1. AgAl7 (space group Cmmm): hybrid DFT (HSE06) (remark: without LO-TO splitting) highest phonon wavenumber at q = 0 (without LO–TO splitting) 315 cm-1
2. Zr₂Sn₃S₁₀ (space group P3̄m1): r2SCAN+D3(BJ) (remark: without LO-TO splitting) highest phonon wavenumber at q = 0 (without LO–TO splitting) 362 cm-1
3. NbC (space group Pm3̄m): SevenNet-0 (machine-learned potential) (remark: without LO-TO splitting) highest phonon wavenumber at q = 0 (without LO–TO splitting) 506 cm-1
4. MgGa₂SnN₄ (space group Pmm2): DFT (r2SCAN) (remark: without LO-TO splitting) highest phonon wavenumber at q = 0 (without LO–TO splitting) 696 cm-1
5. VMnGa2 (space group F-43m): HISS (remark: doubtful: a missing or small moment may come from starting with too little spin, or none; without LO-TO splitting) highest phonon wavenumber at q = 0 (without LO–TO splitting) 251 cm-1
6. ordered In₀.₂₅Ga₀.₇₅P₀.₅Sb₀.₅ (space group R3m), +4.5% [112̄0]/[11̄00] shear strain: DFT (r2SCAN) (remark: without LO-TO splitting) highest phonon wavenumber at q = 0 (without LO–TO splitting) 356 cm-1
7. Ni₂AgZn (space group P4/mmm): DFT-LDA (remark: without LO-TO splitting) highest phonon wavenumber at q = 0 (without LO–TO splitting) 271 cm-1
8. CsRbGeCl₄ (space group I4mm), under uniaxial strain of +2% in the [110] direction: DFT (r2SCAN) (remark: without LO-TO splitting) highest phonon wavenumber at q = 0 (without LO–TO splitting) 210 cm-1